We ran PBE0-D3(BJ)//ωB97X-D3(BJ) on allyl cation formation by electron impact in the gas phase (e + Ru(C3H5) → C3H5⁺ + Ru + 2e) (remark: not checked against measurements; an atom's spin-orbit lowering may be too small) and found that its thermodynamic threshold (T = 0 K) is 10.79 eV.
When the etch step (*Si)(*SiH)2Si(OH) + H2O(g) → (*Si)(*SiH)Si(OH)2 + *SiH2 (H2O breaking the Si-Si chain bond) on Si(110) surface with each topmost Si atom bonded to one H atom (supercell cross-section 1.25 nm²) is calculated with rev-vdW-DF2//r2SCAN+rVV10 (remark: r2SCAN+rVV10 missed its lab check on barriers), the activation energy from the adsorbed state is 2.05 eV, the barrier height relative to the separated reactants is 1.71 eV and the E_a (reverse) is 1.40 eV.